Simulation summary

We ran r2SCAN ΔSCF on the Ti-O pair (Ti_Zr–Oᵢ) in monoclinic ZrO₂ (P2₁/c, monoclinic) (charge 0, atom: Zr with 8 O at 2.08 to 2.29 Å, 2.2 Å from the defect) (remark: such values missed their lab check, which had only other elements) and found that its Zr 3d core-level binding energy shift from the defect-free crystal is 0.14 eV, its initial-state component of the zirconium 3d XPS chemical shift, referenced to the defect-free host is 0.21 eV and its final-state term of the Zr 3d CLS (referenced to the defect-free bulk) is -0.07 eV.
We ran r2SCAN ΔSCF on a Zr atom (bonded to 7 O at 2.02 to 2.41 Å; 4.0 Å from the defect's centre; 2.7 Å into the orthorhombic Hf0.5Zr0.5O2 from the electrode's outer plane that the polarization points towards) at Cl on O's site (1.6 Å into the orthorhombic Hf0.5Zr0.5O2 from the electrode's outer plane that the polarization points towards) in a stack of Hf₀.₅Zr₀.₅O₂ (orthorhombic) between TiN(111) contacts (remark: atoms' shifts narrowly missed their lab check; one small model of the interface; includes a wider rearrangement of the stack; atoms move off their sites; the stack's own moments are left out; without the defect, a final state screened by an electron from the metal, up to 1 eV under the poorly screened one; a final state screened by an electron from the metal, up to 1 eV under the poorly screened one) and found that its Zr 3d binding energy shift with respect to the same atom without the defect is -0.03 eV.